DFT results

r2SCAN predicts that substitutional silicon on the arsenic site (9-fold site) in As4CaRh6 (P-6m2) (substitution level 1/12) has a ΔE_sub of -1.2 eV.

PBEsol predicts that substitutional silicon on the arsenic site (site 2 of 2) in AsIn4P2Sb (Cm) (substitution level 1/4) (remark: doubtful) has a ΔE_sub of 1.3 eV.